compound	symmetry	method	remark	calculated electronic band gap [eV]
Ho4Ge3Si	Pmm2, No. 25	r²SCAN	4f levels left out	0.00